Computed values

Q: What does the Boltzmann equation for a metal (r²SCAN, scaled by Ziman's formula, with PBEsol's spin-orbit correction) give for Ca2Pt2Ge (C2/c)?
A: The phonon-limited resistivity at 77 K from the Ziman formula (r2SCAN, including any spin-orbit correction) is 8.96 μΩ cm.